[PBE0@PBE] Ge2N8Si3Zr in C2: computed direct band gap = 4.048 eV
[HSE06@PBE] S2Zr in P-3m1, -0.75% biaxial strain in the (0001) plane: computed direct band gap = 2.534 eV
[HSE06@PBE] S2SeZn3 in I-4m2, -0.5% biaxial strain in the (001) plane: computed direct band gap = 2.852 eV
[HSE06@PBE] MgSe2Sr in R-3m, +1.5% biaxial strain in the (0001) plane, other dimensions held: computed direct band gap = 3.088 eV